First-principles data

We ran DFT (LDA) on CO₂ (carbon dioxide) [P4₂/mnm] (at 6 GPa) and found that its me* is 1.42 m₀.
We ran DFT-HSE06 on Al2 S2 Se3 [Cm] (+2% uniaxial strain along [010]) and found that its me* is 0.62 m₀.
When La1 O1 S1 [Cmce] (-3.6% biaxial strain in the (010) plane, other dimensions held) is calculated with DFT-r2SCAN, the me* is 0.67 m₀.
When Al1 Cs1 S2 [C2/c] is calculated with DFT (LDA), the me* is 0.31 m₀.
When C56H62Sn2 [P-1] is calculated with r2SCAN+D3(BJ), the me* is 1.38 m₀.
When Cu2 H1 O4 P1 [P1] is calculated with DFT-PBEsol, the me* is 0.80 m₀.
We ran DFT (LDA) on C10H4Br4N2 [Cc] and found that its me* is 3.40 m₀.
We ran DFT-r2SCAN on double perovskite Ba₂YSbO₆ and found that its me* is 0.43 m₀.
We ran r2SCAN+D3(BJ) on Hf1 Pt1 S6 Sn1 [P3m1] and found that its me* is 0.53 m₀.
When CaAl2Te4 [I422] is calculated with LMBJ, the me* is 0.32 m₀.
We ran DFT-r2SCAN on Sr₂NI (strontium nitride iodide) [R3̄m] and found that its me* is 0.51 m₀.
We ran rev-vdW-DF2 on W3S2Se2Te2 [P3m1] and found that its me* is 0.60 m₀.
When C₄H₅Br₃O₃ [P1̄] (at 6 GPa) is calculated with r2SCAN+D3(BJ), the me* is 1.11 m₀.
We ran DFT-HSE06 on ScNbO4 [Cmmm] (+0.8% uniaxial strain along [100]) and found that its me* is 0.84 m₀.
When ordered Zn₀.₅Hg₀.₅Se [P2₁/m] is calculated with DFT (LDA), the me* is 0.08 m₀.
When Y₂O₂Te (yttrium oxytelluride) [I4/mmm] (-1% biaxial strain in the (110) plane) is calculated with DFT-r2SCAN (remark: doubtful), the me* is 1.79 m₀.
We ran MN15-L on As1 Ba1 Cd1 F1 [P4/nmm] (+1.5% uniaxial strain along [001]) and found that its me* is 0.27 m₀.
When C₇H₆N₂ [P2₁] (at 0.5 GPa) is calculated with DFT (LDA) (remark: doubtful), the me* is 3.12 m₀.
When YbAsO₄ (ytterbium orthoarsenate) [I4₁/amd] (-3% uniaxial strain along [001]) is calculated with MS2, the me* is 0.41 m₀.
We ran r2SCAN+D3(BJ) on C₆H₁₈SSi₂ [C2/c] (at 6 GPa) and found that its me* is 0.63 m₀.
When Be2 Mg2 S7 Zn3 [Cm] is calculated with DFT-PBEsol, the me* is 0.24 m₀.
When Cd3 Pb1 Te4 [R3m] (on the lattice of PbZn3Te4) is calculated with DFT-PBEsol, the me* is 0.43 m₀.
When Al1 Au1 Cd2 Te4 [I4̄2m] is calculated with DFT-HSE06, the me* is 0.09 m₀.
When SnPb2TeO4Br2 [Amm2] (-1.2% biaxial strain in the (100) plane) is calculated with DFT-PBEsol, the me* is 0.32 m₀.